We ran scalar-relativistic Hartree-Fock on a neutral Si atom interacting with a neutral Pd atom in vacuum (b = 0 trajectory on the lowest electronic state found, as a function of relative translational energy) (remark: not checked against measurements) and found that its r_min(E = 1000 eV) is 0.532 Å and its r_min(E = 3000 eV) is 0.3614 Å.